DFT results

CoWCl₅ (C222₁) by r2SCAN+U+rVV10 => largest local moment 2.62 μB, μ0M 0.00 T, energy of the lowest non-ferromagnetic order relative to the ferromagnetic state -161 meV per magnetic atom
KLuHgF₆ (Imm2) by DFT-r2SCAN => magnetization M 0.00 μB per atom
Sc₂Ir₅SiB₂ (P4/mbm) by DFT-r2SCAN => ρ_calc 13.94 g/cm³, formation energy with respect to competing phases -25 meV atom⁻¹, cohesive energy (E_coh) 7.00 eV atom⁻¹, density of states at the Fermi level 0.24 per eV per atom
Sr3BiO3Br3 (Pmm2) by HSEsol => calculated smallest direct gap 3.48 eV, ρ_calc 5.26 g/cm³, formation energy with respect to competing phases 206 meV atom⁻¹
Rb₂MoSe₄ (Pnma), compare: mixture by RPBE against the same mixture => energy above the competing-phase mixture (RPBE) -57 meV atom⁻¹
Ti₄Nb₂HgSn (Pmmm) by DFT-r2SCAN => V/N 17.9 Å³/atom
PbSO3 (Pnma) by DFT-r2SCAN => ΔHf -1.40 eV atom⁻¹ [observed: formation enthalpy -657 kJ/mol (298.15 K)]
OsVF₈ (P2/c) by r2SCAN+U (remark: the magnetic order is undecided) => magnetization M 0.00 μB per atom
Ba2VSi2O7Te (Pba2) by r2SCAN+U => ρ_calc 4.98 g/cm³, formation energy with respect to competing phases 109 meV atom⁻¹
Tl₃MnFeTe₄ (P1) by DFT-r2SCAN => largest local moment 4.12 μB, μ0M 0.00 T, energy of the lowest non-ferromagnetic order relative to the ferromagnetic state -277.4 meV per magnetic atom
Ca₁₄Fe₄O₁₉ (C2/m) by r2SCAN+U => V/N 13.4 Å³/atom
K₂PtC₂ (P3̄m1) by r2SCAN+rVV10 => ρ_calc 4.25 g/cm³, formation energy with respect to competing phases -35 meV atom⁻¹, cohesive energy (E_coh) 4.82 eV atom⁻¹